Simulation summary

r²SCAN+rVV10 gives SrPd2Zn3 [P6/mmm] a ρ_calc of 7.60 g cm⁻³, an energy relative to competing phases of -16 meV per atom, an atomisation energy per atom of 3.18 eV per atom and a density of states at the Fermi level of 0.42 per eV per atom.
r2SCAN gives InAl2P3 (indium aluminum phosphide) [Cc] an ε∞ (r2SCAN) of 8.01.
Boltzmann equation in r²SCAN predicts that Rb2TeS [Pnma] has an average phonon linewidth-to-frequency ratio at 300 K from the Boltzmann transport equation with r2SCAN of 3.66 %.
Boltzmann equation in PET-MAD, on a structure that the potential relaxed and DFT didn't predicts that Sc3AsTe3 [I4132] (temperature: 300) has a phonon ⟨Γ/ω⟩ at 300 K (MLIP, BTE) of 1.26 %, a 4ph share of the total scattering rate of heat-carrying phonons at 300 K (phonon BTE with an ML potential) of 5.2 % and a phonon mean free path at 50% cumulative lattice thermal conductivity at 300 K (BTE, machine-learning potential) of 27.9 nm.
r2SCAN predicts that the (0001) surface of ternary skutterudite Ge3Ir2S3 [R-3] has a surface energy of 1.15 J m⁻².
r2SCAN gives NaHgIn4 [Cmmm] a ΔHf of -0.12 eV per atom.
Meep, on r²SCAN with the gap of HSE06 gives ordered Ga0.75Al0.25N [Pm] a wire-grid polarisation extinction ratio for 193 nm light of 10.8 dB and a TM transmittance of the wire-grid polarizer at 193 nm of 37 %.
derived from AMSET without the carriers' screening of phonons (r²SCAN's bands fitted to HSE06's, with spin-orbit coupling), and from the phonons' Boltzmann equation (r²SCAN) predicts that MgZn2S3 (magnesium zinc sulfide) [Cmc21] has a peak n-type ZT at 600 K with the lattice thermal conductivity scaled from 300 K of 0.0264.
HSE06 gives ilmenite-type magnesium titanium trioxide a magnetic moment per atom of 0.00 Bohr magnetons per atom.
r²SCAN+rVV10 gives AuSn3Se2 (gold tin selenide) [I4/mmm] a ρ_calc of 7.97 g cm⁻³, an energy relative to competing phases of 44 meV per atom, an atomisation energy per atom of 3.59 eV per atom and a density of states at the Fermi level of 0.27 per eV per atom.
r2SCAN predicts that a (010) slab of Ta2Au intermetallic [Fmmm] has an E_vac − EF of 4.49 eV.
G0W0@r²SCAN predicts that Ti3C2N [P-3m1] has a hot-electron lifetime at 2 eV (G0W0) of 8.8 fs, a hot-electron inelastic mean free path at 2 eV calculated with G0W0 of 2.7 nm, a hot-electron inelastic mean free path at 5 eV calculated with G0W0 of 0.8 nm, a G0W0 hole lifetime at 2 eV of 16.2 fs and a hole λ_inel (2 eV, G₀W₀) of 9.1 nm.